Simulation summary

- Ti6Ge (Cmcm, no. 63): DFT-r2SCAN net magnetization 0.00 Bohr magnetons per atom
- CuSc2O3(TeO3) (P-1, no. 2): r2SCAN+rVV10 net magnetization 0.00 Bohr magnetons per atom
- aluminium monoxycarbide (Pmc21, no. 26): diffusion Monte Carlo on cohesion (with LDA's fixed nodes) cohesive energy E_coh from diffusion quantum Monte Carlo 5.78 eV per atom
- B3P3N8 (C2): DFT-HSE06 formation energy from the elements -0.57 eV per atom
- CoRh3O6 (R-3m): r2SCAN+U net magnetization 0.01 Bohr magnetons per atom
- LaBiO2 (P21/m, no. 11): r2SCAN+rVV10 formation energy from the elements -2.54 eV per atom
- Y2PtO5 (Cc, no. 9): DFT-r2SCAN density 7.23 g/cc, energy relative to competing phases 198 meV/atom, cohesion energy 6.07 eV per atom
- Li2Mn4GeSbN2 (P4/mmm, no. 123): DFT-r2SCAN net magnetization 0.00 Bohr magnetons per atom
- Al3O5 (C2/m, no. 12): DFT-r2SCAN density 3.23 g/cc, energy relative to competing phases 102 meV/atom, cohesion energy 6.12 eV per atom
- MnIrGe (P-62m, no. 189): r2SCAN+rVV10 formation energy from the elements -0.42 eV per atom
- Ba4Ag2PbBi2Po2Te4 (R-3m, no. 166): r2SCAN+rVV10 V/N 38.6 Å3/atom
- Na5ScHf2S8 (C2/m, no. 12): DFT-HSE06 V/N 20.5 Å3/atom
- CaMgMnP2 (P3m1, no. 156): DFT-r2SCAN V/N 20.7 Å3/atom
- CsLiFe2Se4 (Pma2, no. 28): DFT-r2SCAN density 3.88 g/cc, cohesion energy 3.53 eV per atom
- Ho2CrO2S4 (P-3m1): r2SCAN+rVV10 (remark: 4f levels left out) calculated minimum direct band gap 1.05 eV
- ZnCo3Fe7GeO16 (P1): r2SCAN+U calculated minimum direct band gap 0.76 eV